Computed values

| crystal | space group | case | functional | remark | result |
|---|---|---|---|---|---|
| orthorhombic Fe2 Mn1 Ni6 Pd3 | #25 | - | GGA-PBE | - | density of electronic states g(E) within roughly 0.4 eV on either side of the Fermi level 0.781 states/eV per atom; DOS spin polarization near E_F -42.79 %; largest on-site spin moment 3.490 μB |
| WCu5 | P6322 | at 6 GPa | WC | - | density of electronic states g(E) within roughly 0.4 eV on either side of the Fermi level 0.635 states/eV per atom |
| hexagonal N6 Nb5 | #193 | -2.4% equibiaxial strain in (10-10) | GGA-PBE | - | density of electronic states g(E) within roughly 0.4 eV on either side of the Fermi level 0.281 states/eV per atom; ⟨σ_∥⟩ (tension positive) -13.73 GPa |
| PbSi5Ge4C2 | Cm | +1% biaxial strain in the (001) plane | r²SCAN | - | density of electronic states g(E) within roughly 0.4 eV on either side of the Fermi level 0.089 states/eV per atom; elastic strain energy 2.343 meV/atom; ⟨σ_∥⟩ (tension positive) 2.047 GPa |
| rhombohedral Ag1 Mo6 S8 | #148 | +0.75% [1-100] uniaxial strain | GFN1-xTB (tight binding) | doubtful: the cells may differ in a second way, such as a distortion that only some of them made, so their differences needn't come from the stated change | density of electronic states g(E) within roughly 0.4 eV on either side of the Fermi level 0.683 states/eV per atom; elastic strain energy -2.712 meV/atom; longitudinal stress in uniaxial tension (+) or compression (−) -0.327 GPa |
| hexagonal Ga1 Hf5 Sn3 | #193 | - | SCAN | - | density of electronic states g(E) within roughly 0.4 eV on either side of the Fermi level 0.530 states/eV per atom |
| W3NbSe5Te3 | P3m1 | - | rev-vdW-DF2 | doubtful | density of electronic states g(E) within roughly 0.4 eV on either side of the Fermi level 0.298 states/eV per atom |
| trigonal N2 Nb1 Ta1 | #150 | - | DFT-LDA | - | density of electronic states g(E) within roughly 0.4 eV on either side of the Fermi level 0.124 states/eV per atom |
| Ta3CN2 | Imm2 | Imm2 order with 33% unlike pairs | GGA-PBEsol | - | density of electronic states g(E) within roughly 0.4 eV on either side of the Fermi level 0.401 states/eV per atom; ΔE relative to the Imm2 ordered structure (50% unlike pairs) 0.992 meV/atom |
| tetragonal Cl1 Fe2 P1 | #99 | - | DFT-LDA | doubtful | density of electronic states g(E) within roughly 0.4 eV on either side of the Fermi level 0.724 states/eV per atom |
| AgCuMn2As2 | Pm | - | GGA-PBE | - | density of electronic states g(E) within roughly 0.4 eV on either side of the Fermi level 0.458 states/eV per atom; largest on-site spin moment 3.417 μB |
| monoclinic Mo3 Se1 Te7 W1 | #6 | +1% [100] uniaxial strain | r2SCAN+rVV10 | - | density of electronic states g(E) within roughly 0.4 eV on either side of the Fermi level 0.314 states/eV per atom |